{"formula": "tetragonal ScTaAl₂", "sg": "P4/mmm, No. 123", "xc": "r2SCAN", "largest spin moment within a sphere [μB]": 0.36}
{"formula": "tetragonal ZrFeCoSi₂", "sg": "I-4m2, No. 119", "xc": "r2SCAN", "formation energy [eV/atom]": -0.63}
{"formula": "RbSn2Br5", "sg": "I4/mcm", "xc": "r2SCAN+rVV10", "bulk over shear modulus": 1.53, "longitudinal sound speed [km/s]": 2.51, "transverse sound speed [km/s]": 1.48, "mean sound speed [km/s]": 1.64, "Debye temperature [K]": 154, "minimum lattice thermal conductivity [W/(m K)]": 0.30}
{"formula": "L12 ScPd₃", "xc": "r2SCAN", "nearest neighbours (Sc–Pd) [Å]": 2.81}
{"formula": "orthorhombic ordered Hf₂.₅Zr₂.₅Sn₃", "sg": "Amm2, No. 38", "xc": "r2SCAN", "elastic constant (C44) [GPa]": 45.8, "elastic constant (C55) [GPa]": 53.7, "elastic constant (C66) [GPa]": 53.2}
{"formula": "ZnIn2Te4", "sg": "P-42m", "xc": "r2SCAN+rVV10", "formation energy [eV/atom]": -0.47}
{"formula": "orthorhombic GdOS", "sg": "Cmce, No. 64", "xc": "r2SCAN", "magnetic moment [μB/atom]": 0.00}
{"formula": "orthorhombic Rh₅Al₆", "sg": "Immm, No. 71", "xc": "r2SCAN", "elastic constant (C11) [GPa]": 335, "elastic constant (C12) [GPa]": 114, "elastic constant (C13) [GPa]": 104, "elastic constant (C22) [GPa]": 357, "elastic constant (C23) [GPa]": 111, "elastic constant (C33) [GPa]": 316}